Crystal  System  Functional  Remark  Result
amorphous SiO2 with 4.1 OH per nm²  N atom (in C12H31MoN4; bonded to 2 C and Mo) of reacted Mo(NtBu)2(NMe2)2 (turned into C12H31MoN4 (with H from the slab, on O)), coverage 0.34 per nm²  HSE06 ΔSCF on r2SCAN+rVV10 geometries  its lab check passed, but had no case like this; one small patch, and a learned potential made the glass; the surface is metastable, as it has a lower form; other products may be lower  core-level N 1s binding energy (from the vacuum level of the adsorbate-free surface, calibrated to one measured line) 403.03 eV
NH₂/NH-terminated β-Si₃N₄(0001) with 6.0 NH₂ nm⁻² and 6.0 NH nm⁻²  surface N atom (bonded to H and Si, and to Si of the adsorbate; donating an H bond to N; level with the adsorbate-free surface's top heavy atom) beside the adsorbed product of the step N-H* + Si(OEt)4 → N-Si(OEt)3* + EtOH, coverage 0.67 per nm²  HSE06 ΔSCF on r2SCAN+rVV10 geometries  its lab check passed, but had no case like this; the product may have lower forms  core-level N 1s binding energy (from the vacuum level of the adsorbate-free surface, calibrated to one measured line) 401.47 eV; core-level N 1s binding-energy shift (relative to the substrate's own line) 1.03 eV